| Formula | Case | Theory | Remark | ¹⁷O quadrupolar coupling constant C_Q [MHz] |
|---|---|---|---|---|
| amorphous In-Zn oxide (In:Zn = 2:1) | O atom (bonded to 2 In and 2 Zn at 2.03 to 2.22 Å), defect-free, quenched sample 8 | r2SCAN with semicore states | such values missed their lab check; a learned potential made the glass | -1.97 |